Computed values

Crystal	Space group	System	Functional	Remark	Result
TlKIn2O2	Cm	-	PBEsol	-	electronic DOS in a window of about ±0.2 eV centered on the Fermi energy 0.131 states/eV per atom
V5W3Pd4	I4mm	I4mm order with 33% unlike pairs	TASK	-	calculated band gap 0.00 eV
ordered In2.5Ga0.5Te4	I-4	at 0.5 GPa	r2SCAN	-	calculated band gap 0.00 eV
MnPt2Pd8	C2/m	spins alternating (010) planes	r2SCAN	-	electronic DOS in a window of about ±0.4 eV centered on the Fermi energy 1.238 states/eV per atom; maximum local spin moment 4.271 μB; energy relative to the FM-initialized state 17.30 meV per Mn atom
Li2GeO3	Cmc21	-	PBEsol	without LO-TO splitting	highest Γ-point phonon frequency 782 1/cm
HgPb3Se2Te2	Cmmm	-	revTPSS	-	volume 30.3 Å^3/atom
HgRhF6	R-3	-	r2SCAN	-	volume 14.0 Å^3/atom
BaTiH4	R-3m	-	MACE-MPA-0 (machine-learned potential)	without LO-TO splitting	highest Γ-point phonon frequency 1497 1/cm
B3AlSb4	Amm2	-	PBEsol	-	Debye temperature (elastic) 372.6 K
RbAu2PSe4	I222	+2.25% biaxial strain in the (001) plane, other dimensions held	r2SCAN	-	calculated band gap 1.54 eV
ZrTaSn2S8	P2/m	+1.2% biaxial strain in the (100) plane	HSE06+D3(BJ)	-	electronic DOS in a window of about ±0.4 eV centered on the Fermi energy 0.123 states/eV per atom
Al4SnSb2Se	I-42m	on the lattice of Ga4SnSb2Se	HSE06	-	calculated band gap 1.51 eV
LiSbO3	R-3c	-	PBEsol	-	average electron effective mass 0.52 mₑ
ordered MoReS0.5Se3.5	Cm	-0.8% uniaxial strain along [001]	r²SCAN+D3(BJ)	-	volume 20.0 Å^3/atom
rocksalt NpN	-	-	r2SCAN	doubtful	volume 15.2 Å^3/atom
Sn5C4Si	Cm	-	HSE06	-	electronic DOS in a window of about ±0.2 eV centered on the Fermi energy 0.106 states/eV per atom
Fe2Ti3O8	C2/m	-	r2SCAN	-	volume 10.8 Å^3/atom
InPbBi	Pnma	-	HSE06	doubtful: it includes the strain energy of another functional's geometry	E_f 0.04 eV/atom
ordered Mo0.75W0.25Te2	Imm2	-0.8% uniaxial strain along [100]	rev-vdW-DF2	doubtful	harmonic average of the effective mass of holes over crystal directions 1.588 mₑ
Co3Mn	P-6m2	-	LDA	doubtful	volume 9.8 Å^3/atom
Nb2InO6	C2/m	at 8 GPa	r2SCAN	-	volume 12.5 Å^3/atom
RhNiCuAl	Pmmm	-	PBEsol	-	E_f -0.46 eV/atom
ScAgSe2	R-3m	-	PBEsol	-	volume 21.1 Å^3/atom
C9H11ClN2O	P-1	at 1 GPa	HSE06+D3	-	longest O bond length in the first coordination shell 0.980 Å; volumetric change -6.746 %